Compound  Space group  System  Theory  Remark  Result
BiSbSi2O7  C2  -  SevenNet-0+D3(BJ) (machine-learned potential)  -  Γ-point frequency of the computational cell's topmost phonon branch 1012 cm^-1
strontium tin telluride (SrSn2Te3)  Pmc2_1  bismuth on the tin site (6-fold site), 1 out of 8  LDA  doubtful: the moment doesn't fit the electron count, so bands are partly filled on this k-mesh  total magnetic moment per cell 0.665 μB; largest local spin magnetic moment μ_spin 0.141 μB